With ωB97X-D3(BJ), we obtain for gaseous Cr(CO)5(NH3)⁻ (doublet, in loosely held pieces, anion of: amminepentacarbonylchromium) a zero-point energy correction of 2.094 eV. With ωB97X-D3(BJ), we obtain for gaseous W(CO)5(SMe2)⁺ (doublet, cation of: pentacarbonyl(dimethyl sulfide)tungsten) a zero-point energy correction of 3.246 eV.